| crystal | symmetry | case | functional | remark | result |
|---|---|---|---|---|---|
| biaxially strained H-covered Si(001)-(2×1), ε = +3.0% | - | reaction H* + H* → H2(g) (recombinative desorption; both atoms leave one Si atom) with both atoms from the first of two neighbouring top atoms that aren't dimerised (SiH-H and SiH-H), lateral cell area of 2.51 nm² | r²SCAN+rVV10 | the saddle may be that of another motion | ZPE correction to Ea -0.06 eV |
| O vacancy with added N near the amorphous SiO2/amorphous InGaZnO4 interface | - | 0.3 Å into the a-SiO2 from interface 1 | HSE | one site in one model; the passivant doesn't stay bonded at the defect; its depth differs with its charge | integrated spin density in charge state +4 1 Bohr magnetons; d_min of the N atom (bond to O, q = +4) 1.139 Å; IAO-based partial atomic charge on N at total charge +4 0.14 e; Hirshfeld spin on the main spin-bearing atom, N, q = +4 0.51 Bohr magnetons |
| OH/NH-covered β-Si3N4(0001), with 6.0 OH nm⁻² and 6.0 NH nm⁻² | - | reaction O-H* + Hf(OiPr)4 → O-Hf(OiPr)3* + iPrOH (Hf(OiPr)4 = tetraisopropoxohafnium), supercell area 1.50 nm², p_gas = 10 Pa | transition-state theory on optB88-vdW//r²SCAN+rVV10 | r2SCAN+rVV10 missed its lab check on sticking probabilities; the slab has a lower form | log10 of the net rate per site in s⁻¹ at 150 °C, ignoring competing reactions 4.1; log10 of the net rate per site in s⁻¹ at 250 °C, ignoring competing reactions 4.1; log10 of the net rate per site in s⁻¹ at 350 °C, ignoring competing reactions 4.0; log10 of the net rate per site in s⁻¹ at 450 °C, ignoring competing reactions 4.0 |
| a-SiO2 slab with 4.1 surface OH per nm² | - | reaction O-H* + HfCl4 → O-HfCl3* + HCl at a full inhibitor layer of CF3COOH (bound by CF3COOH + OH* → C2O2F3* + H2O; 3.4 per nm²), supercell area 1.45 nm², p_gas = 10 Pa | transition-state theory on ωB97M-V//r²SCAN+rVV10 | not checked against measurements; one patch of a glass that a learned potential made; the slab has a lower form; with estimated vibrations | log10 of the net rate per site in s⁻¹ at 150 °C, ignoring competing reactions -6.6; log10 of the net rate per site in s⁻¹ at 250 °C, ignoring competing reactions -5.5; log10 of the net rate per site in s⁻¹ at 350 °C, ignoring competing reactions -4.8 |
| gaseous HfF(OMe)3 | - | - | PBE0-D3(BJ) | - | electric dipole moment 2.79 D; HOMO eigenvalue -7.86 eV; theoretical HOMO-LUMO separation 7.48 eV; ZPVE 331.1 kJ mol⁻¹; S⦵(298 K) 489 J/(mol K); harmonic wavenumber of the most intense infrared absorption 1225 cm⁻¹ |
| bare Ru(0001) versus β-Si3N4(0001) with 6.0 OH and 6.0 NH per nm² | - | initial uptake of bis(cyclopentadienyl)ruthenium with no inhibitor, precursor at 10 Pa | transition-state theory on r²SCAN+rVV10 (no better than guessing on published processes) | this method missed its lab check on sticking probabilities; first steps on ideal surfaces, not a film's selectivity; the slab has a lower form; this approach missed its lab check on selectivity; uptake on Ru(0001) may be too high | log₁₀ of the uptake-rate ratio of Ru(0001) to hydroxylated Si3N4 at 150 °C 23.7; log₁₀ of the uptake-rate ratio of Ru(0001) to hydroxylated Si3N4 at 250 °C 18.9; log₁₀ of the uptake-rate ratio of Ru(0001) to hydroxylated Si3N4 at 350 °C 15.7 |
| Sc3P2 | Pnma | crystal structure from r2SCAN, cell edges b, a, c in order of increasing length | HSE06 + Boltzmann transport with a constant mean free path | not checked against measurements | transverse orbital magnetoresistance Δρ/ρ at Bλ = 100 T nm (averaged over three axes) 1.1 %; transverse orbital magnetoresistance Δρ/ρ at Bλ = 1000 T nm (averaged over three axes) 43 %; relative resistivity change from orbital motion in a longitudinal magnetic field, averaged over three axes at Bℓ = 100 T nm 0.46 %; relative resistivity change from orbital motion in a longitudinal magnetic field, averaged over three axes at Bℓ = 1000 T nm 15 % |
| H-terminated Si(001)-(2×1) apart from the reaction site, with one subsurface Sn atom directly below the reaction site | - | reaction Si2H6(g) → SiH3* + SiH3* (dissociative adsorption) at the two atoms of one dimer (bare Si and bare Si), lateral cell area of 2.36 nm² | r²SCAN+rVV10 | not checked against measurements | adsorption energy before reaction, E(adsorbed) − E(separated) -0.48 eV; reaction energy with the separated reactants as the zero of energy, to the product -2.61 eV |